We ran the RPA on a second structure type (on r2SCAN's orbitals) on half-Heusler NbRuSb and found that its ΔE_RPA (PbFCl-type phase − this phase) is 240 meV/atom and its absolute RPA energy difference relative to the PbFCl-type structure is 240 meV/atom.
When half-Heusler ScPdSb is calculated with the RPA on a second structure type (on r2SCAN's orbitals), the ΔE_RPA (PbFCl-type phase − this phase) is 124 meV/atom and the absolute RPA energy difference relative to the PbFCl-type structure is 124 meV/atom.